DFT results

r2SCAN gives PaUTi (space group P-6m2, #187) a magnetic moment of 0.00 μB per atom. r2SCANh gives β-NaFeO2-type MgSiN2 a formation energy of -1.39 eV per atom. r2SCAN gives ScTi2W2MoC6 (space group R3m, #160) a phonon-limited resistivity at 300 K along the best direction in r2SCAN of 82.70 μΩ cm, a ratio of the highest to the lowest resistivity by direction in r2SCAN of 13.83, a phonon-limited resistivity at 77 K by Ziman's formula in r2SCAN of 17.93 μΩ cm, a rise of the phonon-limited resistivity with temperature at 300 K in r2SCAN of 0.405 % per K, a Drude lifetime of the electrons at 300 K in r2SCAN of 6.8 fs and a plasma energy in r2SCAN of 2.45 eV. HSE06 gives K4CdGa12Sb6P4 (space group I-43m, #217) a calculated band gap of 1.09 eV. r2SCAN+rVV10 predicts that AgBi4Cu3O4S4 (space group P-42m, #111) has a bulk modulus of 96 GPa. HSE06 gives ScInSb2B3N3Te6 (space group P3, #143) a calculated least direct gap of 0.93 eV. r2SCAN+rVV10 gives BeSO4 (space group I-4, #82) a shear modulus of 38 GPa and a Young's modulus of 86 GPa. r2SCAN+U+rVV10 gives Cu2BeO3 (space group Pmmn) a bulk modulus of 123 GPa. HSE06, on the structure from r2SCAN, of the electrons alone, at long wavelengths gives YThO2N (space group P3m1, #156) a birefringence in HSE06 of 0.075 and a refractive index in HSE06 of 2.260. Boltzmann equation in PET-MAD, on a structure that the potential relaxed and DFT didn't predicts that K2ZnV2O7 (space group P-421m, #113) (temperature: 300) has a share of the lattice thermal conductivity that is tunnelling between modes at 300 K by the Boltzmann equation in a learned potential of 42.61 %, a share of the heat-carrying phonons' scattering that is by four-phonon collisions at 300 K by the Boltzmann equation in a learned potential of 18.0 %, a free path beyond which half of the heat is carried at 300 K by the Boltzmann equation in a learned potential of 4.4 nm, a lattice thermal conductivity along a at 300 K by the Boltzmann equation in a learned potential of 1.01 W/(m K), a lattice thermal conductivity along b at 300 K by the Boltzmann equation in a learned potential of 1.01 W/(m K) and a lattice thermal conductivity along c at 300 K by the Boltzmann equation in a learned potential of 0.57 W/(m K). r2SCAN+rVV10 predicts that NaCl-type SiTe has a bulk modulus of 57 GPa. r2SCAN gives CaScAlSi2 (space group Pnma, #62) a shear modulus of 64 GPa and a Young's modulus of 153 GPa. r2SCAN predicts that KMgSbTe (space group P4/nmm, #129) has a calculated band gap of 0.00 eV. r2SCAN+rVV10 gives InAlSe3 (space group Cm, #8) a magnetic moment of 0.00 μB per atom. r2SCAN+U gives K4Cu2O3 (space group P-1) a density of 2.81 g/cm³ and an energy above competing phases of 33 meV/atom. r2SCAN predicts that Na4MgHgF8 (space group F-43m, #216) has a shear modulus of 8 GPa and a Young's modulus of 22 GPa. r2SCAN+U gives InVO3 (space group P63mc, #186) a volume of 11.9 Å³ per atom. HSE06 gives Tl3LaS3 (space group P21/m, #11) a calculated band gap of 1.88 eV. Boltzmann equation in the hybrid HSE06 predicts that MgZnSn3O8 (space group P63mc, #186) (temperature: 300) has a mean lattice thermal conductivity in HSE06 at 300 K of 10.9 W/(m K), a lattice thermal conductivity in its worst direction at 300 K by the Boltzmann equation in HSE06 of 6.84 W/(m K), a ratio of the best direction's lattice thermal conductivity to the worst's at 300 K by the Boltzmann equation in HSE06 of 1.90, a mean width of the phonons, as a share of their frequency, at 300 K by the Boltzmann equation in HSE06 of 1.40 % and a share of the lattice thermal conductivity that is tunnelling between modes at 300 K by the Boltzmann equation in HSE06 of 3.26 %. r2SCAN predicts that Li2CuSb (space group F-43m, #216) has a formation energy of -0.48 eV per atom. r2SCAN predicts that Sc2Rh6B (space group Fm-3m, #225) has a volume of 14.0 Å³ per atom. r2SCAN predicts that the (111) SiB4As3 surface (space group P-43m, #215) has a surface energy of 1.62 J/m². r2SCAN+rVV10 gives Hg2CdZnSe4 (space group I-42m) (temperature: 300) a lattice thermal conductivity in its best direction at 300 K by the Boltzmann equation in r2SCAN of 0.83 W/(m K), a mean lattice thermal conductivity with one isotope of each element at 300 K by the Boltzmann equation in r2SCAN of 0.72 W/(m K), a share of the heat-carrying phonons' scattering that is by four-phonon collisions at 300 K by the Boltzmann equation in r2SCAN of 43.4 %, a free path beyond which half of the heat is carried at 300 K by the Boltzmann equation in r2SCAN of 6.1 nm, a lattice thermal conductivity along a at 300 K by the Boltzmann equation in r2SCAN of 0.83 W/(m K) and a lattice thermal conductivity along b at 300 K by the Boltzmann equation in r2SCAN of 0.83 W/(m K). r2SCAN gives Na5LiAl2F12 (space group R-3, #148) a volume of 11.2 Å³ per atom.